r²SCAN+D4 run on monoclinic La₆As₂P₃S [C2/m, no. 12] finished: density of states N(E) averaged over approximately E_F ± 0.4 eV = 0.218 states/eV per atom
r²SCAN run on Cu3AgSi2S2Se4 [P1] finished: ΔE_f = -0.39 eV per atom
r²SCAN run on monoclinic Ba₂TaN₃ [C2/c, no. 15], (001) surface, 6.6 Å thick layer finished: electron affinity (EA) = 1.39 eV
GGA-PBEsol run on rhombohedral Co₂GeSi [R3, no. 146], neutral Ge vacancy defect (site 2 of 2), 32 atoms/cell (remark: doubtful: the moment doesn't fit the electron count, so bands are partly filled on this k-mesh) finished: calculated occupied-unoccupied gap = 0.000 eV
MS0 run on Hf3TiRu2 [Amm2] (remark: doubtful: it includes the strain energy of another functional's geometry) finished: mixing energy relative to Hf₂Ru and Ti₂Ru in the I4/mmm structure = 15.28 meV/atom
r²SCAN run on monoclinic Zn₅STe₄ [Cm, no. 8], In at the Zn position (next to 4 Te), 1 out of 25 finished: unit-cell parameter a = 7.325 Å, cell parameter along the b axis = 21.30 Å, lattice constant c = 4.251 Å, ⟨d⟩ from the doped site to its 4 NNs = 2.847 Å, change in average atomic volume = 1.623 %
r²SCAN run on ScCo4Al8 [I4/mmm], neutral Al vacancy (next to 5 Al, 4 Co and 1 Sc), 26-atom cell, from the pure elements finished: defect formation enthalpy ΔH_f = 2.28 eV
HISS run on hexagonal MgB₂, Br at the B position, 1 out of 48 finished: density of states N(E) averaged over approximately E_F ± 0.4 eV = 0.125 states/eV per atom
rev-vdW-DF2 run on monoclinic InGaN₂ [Cc, no. 9], Cd at the In position (site 1 of 2), 1 out of 12 (remark: doubtful) finished: total spin magnetic moment of the cell = 0.463 μ_B, maximum atom-resolved spin moment = 0.071 μ_B
GGA-PBEsol run on hexagonal SrAuBi [P6₃mc, no. 186], (112̄0) surface, 12.1 Å thick layer finished: average nearest-neighbor distance ⟨d_NN⟩ = 2.948 Å, film thickness (nucleus to nucleus) = 10.18 Å, shortest interatomic distance = 2.836 Å
r²SCAN+SOC run on monoclinic La₄Bi₂AsN₂ [C2/m, no. 12], In at the Bi position, 1 out of 6 (remark: doubtful: it includes the strain energy of another functional's geometry) finished: ΔE_sub = 0.73 eV
HSE run on orthorhombic Sr₃SSe₂ [Immm, no. 71], (010) surface, 9.2 Å thick layer finished: average nearest-neighbor distance ⟨d_NN⟩ = 3.053 Å, film thickness (nucleus to nucleus) = 6.287 Å, shortest interatomic distance = 2.998 Å
r²SCAN+rVV10 run on trigonal NbCoTe₂ [P3m1, no. 156], neutral Nb vacancy defect, 36 atoms/cell (remark: doubtful: the moment doesn't fit the electron count, so bands are partly filled on this k-mesh) finished: total spin magnetic moment of the cell = 2.251 μ_B, maximum atom-resolved spin moment = 1.167 μ_B
GGA-PBEsol run on monoclinic La₆AgGa [C2/m, no. 12], Zn at the Ag position, 1 out of 4 finished: density of states N(E) averaged over approximately E_F ± 0.4 eV = 1.219 states/eV per atom
MGGAC run on trigonal Ta₂NbWS₈ [P3m1, no. 156], Sc at the Ta position (site 2 of 2), 1 out of 6 finished: density of states N(E) averaged over approximately E_F ± 0.4 eV = 0.459 states/eV per atom
r²SCAN run on orthorhombic CdZn₃Te₄ [Pmm2, no. 25], neutral Zn vacancy defect (site 1 of 2), 32 atoms/cell finished: average outward displacement of the defect's nearest neighbors = -0.141 Å, largest atomic shift in the host crystal = 0.187 Å
SevenNet-l3i5 (machine-learned potential) run on monoclinic InGa₃P₃As [Cm, no. 8], neutral antisite P on the Ga sublattice (site 1 of 4), 32-atom cell, μ_i = μ_i(pure element) finished: defect formation enthalpy ΔH_f = 1.83 eV
HSE run on triclinic Mo₃VS₃Te₅ [P1, no. 1] finished: density of states N(E) averaged over approximately E_F ± 0.4 eV = 0.226 states/eV per atom
r²SCAN run on tetragonal Cd₂Zn₂SeTe₃ [P4̄m2, no. 115], Mg at the Cd position, 1 out of 8 finished: unit-cell parameter a = 4.384 Å, lattice constant c = 12.51 Å, ⟨d⟩ from the doped site to its 4 NNs = 2.768 Å, change in average atomic volume = -0.285 %
r²SCAN run on trigonal Pb₂CdSTe₂ [P3̄m1, no. 164], (112̄0) surface, 6.5 Å thick layer finished: E_surf = 0.37 J/m^2
GGA-PBEsol run on ScPbIO6 [P312] finished: electron band mass = 0.68 m_0
HISS run on tetragonal Ca₅PdAg₄ [P4/mmm, no. 123], (101) surface, 7.1 Å thick layer (remark: doubtful: it includes the strain energy of another functional's geometry) finished: E_surf = 0.67 J/m^2
r²SCAN run on cubic Y₃ScO [Pm3̄m, no. 221], neutral Sc self-interstitial, 35-atom cell, μ_i = μ_i(pure element) finished: defect formation enthalpy ΔH_f = 3.24 eV
r²SCAN run on orthorhombic LaZn₂GaGe [Imm2, no. 44] finished: density of states N(E) averaged over approximately E_F ± 0.2 eV = 0.262 states/eV per atom